Computed values

At the WC level, Mg2GdAu [I4/mmm] shows a net moment of 0.0 μB per atom. At the rSCAN level, TiVF6 [I4/mmm] (on the lattice of ZrVF6) shows a net moment of 0.0 μB per atom. According to rVV10, ZrTaNbMoS8 [Pmm2] has a net moment of 0.1 μB per atom. According to MVS, NiO [R3m] has a net moment of 1.0 μB per atom. According to r²SCAN, HfZrNiCo [F-43m] (on the lattice of HfZrRuCo) has a net moment of 0.1 μB per atom. Experimentally, unstrained MnCo2Sn (Fm-3m) has a saturation moment per atom of 1.27 μB. According to PBEsol, MnCo2Sn [Fm-3m] (+1% uniaxial strain along [110]) has a net moment of 1.3 μB per atom. At the PBEsol level, CuMnPO5 [P-1] shows a net moment of 0.1 μB per atom. At the GAM level, PdCoNi4 [Pmmm] shows a net moment of 0.8 μB per atom. At the HSE06 level, CuSiO3 [R-3] shows a net moment of 0.2 μB per atom. According to LDA, FeRu5Si4 [P4/mmm] (remark: not the ground state) has a net moment of 0.3 μB per atom. According to mBEEF, FePd4Au [Pmmm] (spins up-down-up-down) has a net moment of 0.0 μB per atom. According to PBEsol, TaWCo3Cu [R3m] has a net moment of 0.1 μB per atom. According to optB86b-vdW, La2FeIr4Ge3 [P-4m2] (remark: not the ground state) has a net moment of 0.2 μB per atom. At the HSE03 level, NpBr3 [P63/m] (+2.4% biaxial strain in the (0001) plane, other dimensions held) shows a net moment of 1.0 μB per atom. At the r²SCAN level, NpBr4 [I4_1/amd] (+0.75% biaxial strain in the (100) plane) shows a net moment of 0.6 μB per atom. According to BEEF-vdW, Sc2Co9Ga [P4/mmm] has a net moment of 0.9 μB per atom. At the LDA level, MnRhNiAl [Pmmm] shows a net moment of 1.1 μB per atom. According to r²SCAN, PuNTe [P4/nmm] (+3% biaxial strain in the (001) plane) has a net moment of 1.1 μB per atom. At the HISS level, Ni7Ge [P-6m2] (+3.6% biaxial strain in the (0001) plane, other dimensions held) shows a net moment of 0.8 μB per atom. According to r²SCAN, orthorhombic MnCoSi [Pnma] (+1% biaxial strain in the (001) plane) has a net moment of 1.3 μB per atom. At the r²SCAN level, TbPtC2 [Amm2] (remark: doubtful: the cells may be in different spin or electronic states, so their differences needn't come from the stated change) shows a net moment of 1.5 μB per atom. Experiment gives Mn4N (Pm-3m) a saturation moment per atom of 0.2 μB (0 K). According to r2SCAN+SOC, Mn4N [Pm-3m] has a net moment of 2.2 μB per atom. According to WC, CoCuBi [F-43m] has a net moment of 0.4 μB per atom. According to BEEF-vdW, HTT La2NiO4 (+1.8% shear strain between [100] and [001]) (remark: not the ground state) has a net moment of 0.2 μB per atom.